Calculated properties

Calculations on a suspended 0.43 nm diameter [110]-oriented nanowire of tungsten (W) (space group Im-3m, cubic) (longitudinal transport at 300 K, 4 atoms per period) with PBEsol on rescaled r²SCAN geometries (remark: not checked against measurements) yield a ballistic conductance for a Fermi level shift of -0.2 eV of 3.02 G₀, a ballistic conductance for a Fermi level shift of -0.1 eV of 3.00 G₀, a ballistic conductance for a Fermi level shift of +0.1 eV of 3.53 G₀ and a ballistic conductance for a Fermi level shift of +0.2 eV of 4.02 G₀.
With r²SCAN+rVV10//rev-vdW-DF2, we obtain for MoO2(NH)Br* → MoO2(NH)* + Br* on the Mo/N-terminated β-Mo2N(001) surface (remark: the same calculation in rev-vdW-DF2 missed its lab check; the program warned about an electronic state) an Ea from the adsorbed reactant of 0.07 eV.
With ωB97X-D3(BJ), we obtain for an intermediate in the gas-phase ligand metathesis MoI4 + AlCl3 → MoClI3 + AlCl2I (on the triplet surface, with both reactant-side and product-side bonds) a length of the Mo–I bond that is cleaved in the reaction of 2.65 Å, a Mo-I MBO (bond broken on reaction) of 0.88, a length of the Al–Cl bond that is cleaved in the reaction of 2.18 Å, an Al-Cl MBO (bond broken on reaction) of 0.83, a separation of the molybdenum and chlorine atoms between which the reaction forms a bond of 2.58 Å and a Mayer bond index of the Mo-Cl bond that the reaction creates of 0.50.
With ωB97M-V//r²SCAN+rVV10 with a CCSD(T) cluster correction, we obtain for the etch step (*O)2(*S)SiF + HCl(g) → (*O)(*S)SiClF + *OH (HCl breaking the Si-O back bond; S in place of one of the site's O neighbours) on OH-terminated α-cristobalite SiO2(101) (4.9 single silanols/nm²) (A = 1.63 nm² per surface cell) (remark: r2SCAN+rVV10 missed its lab check on barriers) an intrinsic barrier from the adsorbed state of 1.60 eV, a relative energy of the transition state, with the separated reactants as zero of 1.34 eV and an activation energy of the reverse reaction of 0.46 eV.
With r²SCAN ΔSCF on r²SCAN+rVV10 geometries, we obtain for a C atom (in C10H24MoN3; bonded to 3 H and C; one of 6 alike) of the adsorbed product of the step Si-H* + Mo(NtBu)2(NMe2)2 → Si-Mo(NtBu)2(NMe2)* + HNMe2 on H–Si(100)(2×1) with one Si–H bond per dimer atom (at a coverage of 0.85/nm²) (remark: not checked against measurements; the product may have lower forms) a core-level C 1s binding-energy shift (relative to C bonded to 3 H and C in gaseous Mo(NtBu)2(NMe2)2) of -0.33 eV, an initial-state part of the C 1s shift (relative to C bonded to 3 H and C in gaseous Mo(NtBu)2(NMe2)2) of 0.77 eV and a final-state (screening) part of the C 1s shift (relative to C bonded to 3 H and C in gaseous Mo(NtBu)2(NMe2)2) of -1.10 eV.
With transition-state theory on rev-vdW-DF2//r²SCAN+rVV10, we obtain for the reaction MoCl5 → MoCl4* + Cl* at a full inhibitor layer of acetic acid (bound by AcOH → C2H3O2* + H*; 3.2 per nm²) on pristine C54-TiSi2(001) (cell footprint 1.57 nm², gas pressure set to 10 Pa) (remark: not checked against measurements; an unconfirmed saddle; other bonds change too; the slab has a lower form; with estimated vibrations) a log10 of the net rate per site in s⁻¹ at 250 °C, for this reaction in the absence of competing ones of 4.1, a log10 of the net rate per site in s⁻¹ at 400 °C, for this reaction in the absence of competing ones of 4.1 and a log10 of the net rate per site in s⁻¹ at 550 °C, for this reaction in the absence of competing ones of 3.8.
Calculations on H2 dissociation (H2* → 2 H*) on Mo(110) with 7.1 preadsorbed CO per nm² (lateral cell area: 1.12 nm²) with r²SCAN+rVV10//rev-vdW-DF2 (remark: not checked against measurements) yield a ΔEr (each adsorbed species calculated separately) of -0.97 eV.
Calculations on regular Hf-O bond near the a-HfO2/a-InGaZnO4 interface (1.5 Å into the amorphous HfO2 from interface 2, total charge 0, reaction: Hf-O + H2 → Hf-H + H-O) with r²SCAN+rVV10 (remark: one path at one site in one model; not checked against measurements) yield an EIS − E(site⁰) − E(H2, gas) of 1.35 eV and a relative energy of the final state (zero: separated neutral site and H2 gas molecule) of 1.74 eV.
With rev-vdW-DF2, we obtain for the band of the umbrella of GeH3 bonded to Si (one mode per cell) at the reacting site after the step GeH4(g) → GeH3* + H* (at the two atoms of one dimer (bare Si and bare Si)) on clean Si0.25Ge0.75(001)-2×1 (2.5 nm² cell) (remark: not checked against measurements; the product may have lower forms) an infrared intensity per cell for polarization perpendicular to the surface of 86 km/mol.
With RPBE//rev-vdW-DF2, we obtain for AlH2(CH2CHCH2)/NiAl(110) with mixed Al/Ni termination (remark: the same calculation in rev-vdW-DF2 missed its lab check) an adsorption energy ΔE_ads (exothermic negative) of -1.29 eV and an E_form (ref. Al(s), CH4(g), H2(g)) of 3.06 eV.
With PBEsol, we obtain for interstitial H diffusion in B1 zirconium mononitride (path: the lowest for long-range travel) (remark: not checked against measurements) a migration energy Em at ΔV/V0 = -1.5% (hydrostatic) of 1.374 eV, a migration energy Em at ΔV/V0 = +1.5% (hydrostatic) of 1.285 eV, an Em at -2% biaxial (001) in-plane strain, most favourable orientation of 1.338 eV, an Em at +2% biaxial (001) in-plane strain, most favourable orientation of 1.083 eV, an Em under [100] uniaxial stress at -1% strain (most favourable orientation) of 1.286 eV and an Em under [100] uniaxial stress at +1% strain (most favourable orientation) of 1.276 eV.
With HSE06, we obtain for tetragonal P42/nmc ZrO2 with Cd substituting 3.12% of the cation sites and charge-compensating vacancies on 1.56% of the O sites (fully relaxed, single Zr31CdO63 SQS) (remark: the same calculation in r2SCAN+rVV10 missed its lab check) a one third of the trace of the static dielectric tensor at fixed strain of 51.8, a minimum principal value of the static relative permittivity tensor at fixed strain of 19.5, an intermediate principal static dielectric constant (strain-clamped) of 66.9 and a highest principal static k value at fixed strain of 68.9.